At the HSE06 at r2SCAN's lattice level, interstitial hydrogen complexed with silicon-site aluminum in 3C-SiC (3C polytype, charge 0, Cs symmetry) shows a H-C bond distance at the defect site of 1.106 Å and an Al-H bond distance at the defect site of 1.697 Å.